DFT results

MgSiN₂ (magnesium silicon nitride) (space group R3̄m, No. 166) / PET-MAD-S 1.6 (machine-learned potential) / E_form: -1.11 eV/atom